Q: What does DD-PBE0 give for the Bi_Zr defect (4-fold site) in Zr3TiO8 (Fmm2, No. 42) (1 in 6)?
A: The calculated widest gap near the Fermi level is 2.548 eV, the calculated gap between filled and empty levels is 1.119 eV, the net spin moment of the cell is 1 μB and the largest spin moment on one atom is 0.192 μB.

Task: estimate the HSE12 result for a (101)-oriented SrGaAlSe4 surface (P4/nbm, No. 125) (4.8 Å film).
Answer: electron affinity 2.8 eV

Task: estimate the r²SCAN result for the Ti_Hf defect (site 2 of 2) in Hf2Ta3VC6 (P3m1, No. 156) (1 in 8).
Answer: density of states within about 0.4 eV of the Fermi level 0.277 states/eV per atom

Q: What does PBEsol give for Pt4Ni3Ga (I4/mmm, No. 139)?
A: The lowest optical phonon at the zone centre (negative if imaginary) is 78.77 cm⁻¹.

Q: What does r²SCAN give for the Ag_Cu defect in LaCu2Al3 (P6/mmm, No. 191) (1 in 18)?
A: The lattice constant a is 5.466 Å, the lattice constant c is 4.113 Å, the mean distance from the doped site to its 6 nearest neighbours is 2.665 Å and the change in volume per atom is 0.729 %.

Q: What does PBEsol give for the Bi_Se defect (site 1 of 5) in Mg2Cd3Se5 (Cm, No. 8) (1 in 15) (remark: doubtful)?
A: The substitution energy is 2.9 eV.

Q: What does vdW-DF3-opt2 give for Zr2Ti2Zn2GaSi (C222, No. 21)?
A: The density of states within about 0.4 eV of the Fermi level is 0.716 states/eV per atom.

Q: What does r²SCAN+SOC give for Au3Sn2Sb2 (C2/m, No. 12)?
A: The density of states within about 0.4 eV of the Fermi level is 0.400 states/eV per atom.

Task: estimate the HSE06 result for FeCo5Ni2 (I4/mmm) (remark: doubtful: it includes the strain energy of another functional's geometry).
Answer: formation energy -0.2 eV/atom

Task: estimate the HSE06 result for YSc4GaN6 (P3m1, No. 156).
Answer: calculated band gap 1.2 eV

Task: estimate the HSE06 result for Y2TaNbO8 (C2, No. 5).
Answer: mean distance from Y to its 8 nearest neighbours 2.358 Å

Q: What does HSE06 give for a slab cut parallel to the (11-20) plane of NbRuCo (about 8 Å thick, with Al for the outermost Co)?
A: The density of states within about 0.2 eV of the Fermi level is 0.438 states/eV per atom.

Task: estimate the LDA result for a (101)-oriented Zr2TiGe2 surface (P4/mbm, No. 127) (11.6 Å film).
Answer: work function 4.0 eV

Q: What does PBEsol give for a (100)-oriented SrCo2Ga2 surface (P4/nmm, No. 129) (6.2 Å film)?
A: The mean distance to the nearest neighbour is 2.466 Å, the distance between the film's outermost nuclei is 4.422 Å and the shortest distance between two atoms is 2.234 Å.

Task: estimate the r²SCAN result for Ca2Ag4ZnGa3 (C222, No. 21).
Answer: density of states within about 0.4 eV of the Fermi level 0.441 states/eV per atom

Task: estimate the r²SCAN result for BaInGaO4 (Imma, No. 74).
Answer: volume 15 Å³/atom